Calculated properties

Within r2SCAN, AgCs₂O₁₂Pu₃ (space group R-3m) is found to have a nearest neighbours (Pu–O) of 1.82 Å, a nearest neighbours (Ag–O) of 2.37 Å and a nearest neighbours (Cs–O) of 3.27 Å.

IrPt₄Rh₃ (space group I4/mmm) was studied in r2SCAN, where its volume equals 14.6 Å³/atom.

Bi₃FeMo₂O₁₂ (bismuth iron molybdate) (space group C2/c) was studied in r2SCAN+U, where its bulk modulus equals 82 GPa.

Within r2SCAN, CaPd₂Pt₇Sr₂ (space group R-3m) is found to have a mean Bader basin volume (Sr) of 16.2 Å³, a mean Bader basin volume (Ca) of 13.9 Å³, a mean Bader basin volume (Pd) of 17.9 Å³ and a mean Bader basin volume (Pt) of 20.8 Å³.